Computed values

trigonal NbGaF<sub>6</sub> in P312, #149 was studied in WC, where its hole mass (harmonic mean over directions) equals 1.390 m_e.
Pt3TeO2Se3 in Cm was studied in PBEsol (remark: doubtful: the gap is so narrow that the bands may be inverted), where its hole mass (harmonic mean over directions) equals 0.684 m_e.
Sc3Al2GaN6 in P3m1 was studied in vdW-DF2, where its hole mass (harmonic mean over directions) equals 3.711 m_e.
orthorhombic ordered Cd<sub>0.25</sub>Zn<sub>0.75</sub>Se<sub>0.25</sub>Te<sub>0.25</sub>S<sub>0.5</sub> in Pmm2, #25 was studied in HLE16 (remark: doubtful), where its hole mass (harmonic mean over directions) equals 0.508 m_e.
cubic Tl<sub>2</sub>LiYI<sub>6</sub> in Fm-3m, #225 was studied in LDA (remark: doubtful), where its hole mass (harmonic mean over directions) equals 0.804 m_e.
Within r2SCAN+D3(BJ)-ATM, tetragonal LiZn<sub>2</sub>AlO<sub>4</sub> in I-42m, #121 is found to have a hole mass (harmonic mean over directions) of 1.067 m_e.
Within AM05, half-Heusler TaIrGe is found to have a hole mass (harmonic mean over directions) of 0.661 m_e.
Within LDA, monoclinic ordered Cs<sub>0.5</sub>Rb<sub>0.5</sub>InO in Cm, #8 is found to have a hole mass (harmonic mean over directions) of 0.958 m_e, a shear modulus (Hill average) of 15.49 GPa, a Young's modulus (Hill average) of 39.36 GPa, a Poisson's ratio (Hill average) of 0.270 and a longitudinal speed of sound in a polycrystal of 3.026 km/s.
Within TASK, Cs2SnClBr5 in I4mm (remark: doubtful) is found to have a hole mass (harmonic mean over directions) of 1.665 m_e.
tetragonal Ag<sub>2</sub>ZnSiS<sub>4</sub> in I-42m, #121 was studied in PBEsol, where its hole mass (harmonic mean over directions) equals 0.999 m_e, its shear modulus (Hill average) equals 22.68 GPa, its Young's modulus (Hill average) equals 61.67 GPa, its elastic constant C11 equals 87.90 GPa and its elastic constant C12 equals 61.34 GPa.
tetragonal Ba<sub>2</sub>HfS<sub>2</sub>Se<sub>2</sub> in I4/mmm, #139 was studied in PBEsol (remark: doubtful), where its hole mass (harmonic mean over directions) equals 0.534 m_e.
Within LAK, Mg4BiPN6 in Cm (remark: doubtful) is found to have a hole mass (harmonic mean over directions) of 1.684 m_e.
Within PBEsol, Cs2KRbPt2C4 in Cm (remark: doubtful) is found to have a hole mass (harmonic mean over directions) of 0.351 m_e.
Within PBEsol, GaSiO3 in P-31m is found to have a hole mass (harmonic mean over directions) of 0.576 m_e, a shear modulus (Hill average) of 73.95 GPa, a Young's modulus (Hill average) of 190.3 GPa, an elastic constant C11 of 349.9 GPa and an elastic constant C12 of 102.7 GPa.
ScInY2N4 in Cm was studied in r2SCAN, where its hole mass (harmonic mean over directions) equals 0.663 m_e.
tetragonal LaBiO<sub>2</sub>Se in I4mm, #107 was studied in PBEsol, where its hole mass (harmonic mean over directions) equals 1.058 m_e, its shear modulus (Hill average) equals 27.94 GPa, its Young's modulus (Hill average) equals 74.78 GPa, its elastic constant C11 equals 165.8 GPa and its elastic constant C12 equals 56.38 GPa.
Within r2SCAN, tetragonal ordered CdGe<sub>0.5</sub>Si<sub>0.5</sub>As<sub>2</sub> in I-4, #82 is found to have a hole mass (harmonic mean over directions) of 0.106 m_e.
monoclinic Sc<sub>4</sub>GeO<sub>8</sub> in C2/m, #12 was studied in PBEsol (remark: doubtful), where its hole mass (harmonic mean over directions) equals 6.340 m_e.
triclinic ZnSiO<sub>3</sub> in P-1, #2 was studied in r2SCAN, where its hole mass (harmonic mean over directions) equals 2.190 m_e.
tetragonal Lu<sub>3</sub>O<sub>4</sub>Br in P4/mmm, #123 was studied in r2SCAN (remark: doubtful), where its hole mass (harmonic mean over directions) equals 1.184 m_e.
trigonal CsRbLiAlH<sub>6</sub> in P3m1, #156 was studied in TASK (remark: doubtful), where its hole mass (harmonic mean over directions) equals 1.432 m_e.
cubic TiAuGa in F-43m, #216 was studied in LDA (remark: doubtful), where its hole mass (harmonic mean over directions) equals 0.944 m_e.
Within rVV10, triclinic Sn<sub>2</sub>PtSe<sub>3</sub>S<sub>3</sub> in P1, #1 is found to have a hole mass (harmonic mean over directions) of 0.262 m_e, a shear modulus (Hill average) of 19.37 GPa, a Young's modulus (Hill average) of 49.43 GPa, a highest zone-centre vibration of the computed cell of 290.3 cm⁻¹, an energy of mixing from Sn2PtSe6 and Sn2PtS6 in the P-31m structure of 2.942 meV/atom and a Poisson's ratio (Hill average) of 0.276.
triclinic ZnIn<sub>2</sub>S<sub>2</sub>Se<sub>2</sub> in P1, #1 was studied in PBEsol, where its hole mass (harmonic mean over directions) equals 0.290 m_e, its shear modulus (Hill average) equals 19.35 GPa, its Young's modulus (Hill average) equals 49.06 GPa, its Poisson's ratio (Hill average) equals 0.268 and its longitudinal speed of sound in a polycrystal equals 3.524 km/s.
Within r2SCAN+rVV10+SOC, K2PbSnCl6 in R3 is found to have a hole mass (harmonic mean over directions) of 0.887 m_e.
Li2YScSe4 in P2/m was studied in r2SCAN+D3(BJ)-ATM, where its hole mass (harmonic mean over directions) equals 0.617 m_e.
orthorhombic K<sub>2</sub>VCl<sub>3</sub>F in Immm, #71 was studied in r2SCAN (remark: not the ground state), where its hole mass (harmonic mean over directions) equals 2.369 m_e and its largest spin moment on one atom equals 2.375 μB.
Within r2SCAN-L, trigonal Mg<sub>2</sub>GeO<sub>4</sub> in P-3m1, #164 is found to have a hole mass (harmonic mean over directions) of 5.346 m_e.
rhombohedral Y<sub>2</sub>PdZnO<sub>6</sub> in R-3, #148 was studied in TASK, where its hole mass (harmonic mean over directions) equals 1.722 m_e.
trigonal HgAlSF in P3m1, #156 was studied in r2SCAN, where its hole mass (harmonic mean over directions) equals 0.708 m_e.
Within PBEsol, rhombohedral ordered Mg<sub>0.5</sub>Zn<sub>0.5</sub>Se in R3m, #160 is found to have a hole mass (harmonic mean over directions) of 0.309 m_e, a shear modulus (Hill average) of 19.78 GPa, a Young's modulus (Hill average) of 53.02 GPa, an elastic constant C11 of 87.49 GPa and an elastic constant C12 of 40.94 GPa.
Within r2SCAN, Mg2InGa3O8 in R-3m (remark: doubtful: two programs disagree under PBEsol) is found to have a hole mass (harmonic mean over directions) of 1.558 m_e.